{"compound": "Hg11Ga4As4Br16", "space_group": "C2/m, No. 12", "method": "r2SCAN+rVV10", "crystal density [g/cm3]": 6.05}
{"compound": "Ca4YbO(BO3)3", "space_group": "Cm", "method": "DFT-r2SCAN", "crystal density [g/cm3]": 3.97}